{"compound": "amorphous SiO2 with 4.1 OH per nm²", "system": "(cyclopentadienyl)indium adsorbed on a full inhibitor layer of (dimethylamino)trimethylsilane (bound by SiMe3(NMe2) + H* → SiC3H9* + C2H7N; 2.8 per nm²), less one molecule per cell,, 1.45 nm² cell", "method": "transition-state theory on HSE06-D3(BJ)//r2SCAN+rVV10", "remark": "not checked against measurements; one patch of a glass that a learned potential made; the slab has a lower form; with estimated vibrations", "Arrhenius parameter Ea of molecular desorption at 250 °C [eV]": 0.55, "log10(k_des/s⁻¹) for molecular desorption at 150 °C": 9.5, "log10(k_des/s⁻¹) for molecular desorption at 250 °C": 10.8, "log10(k_des/s⁻¹) for molecular desorption at 350 °C": 11.6}